Computed values

Crystal; Case; Theory; On-site force constant of W (in any direction) [eV/Å²]
zinc-blende Ge0.5Si0.5; W-for-Ge substitution, ordered model, charge -2; r²SCAN; 21.6